compound  theory  shortest nearest-neighbor distance across the interface [angstrom]  interface dipole [eV]
Mo (110) grown on BaO (100)  r2SCAN+rVV10  1.92  3.72
K (100) grown on InGaN2 (010) [wurtzite (10-10)]  r2SCAN+rVV10  2.69  -2.15